Simulation summary

Task: estimate the r2SCAN meta-GGA result for Ca2Au15Sb2 [No. 166].
Answer: ω_p 4.06 eV, square root of the mean-square Fermi velocity 6.78 ×10⁵ m/s, ρλ 21.5 ×10⁻¹⁶ Ω m², lowest free-carrier plasma energy 3.44 eV, maximum plasma energy ħω_p 5.07 eV and ρλ along the most favorable axis 14.7 ×10⁻¹⁶ Ω m²

Q: What does r2SCAN meta-GGA give for Rh6CuZn [C2/m]?
A: The ω_p is 4.31 eV, the square root of the mean-square Fermi velocity is 3.51 ×10⁵ m/s, the ρλ is 10.3 ×10⁻¹⁶ Ω m², the lowest free-carrier plasma energy is 3.38 eV, the maximum plasma energy ħω_p is 4.76 eV and the ρλ along the most favorable axis is 9.34 ×10⁻¹⁶ Ω m².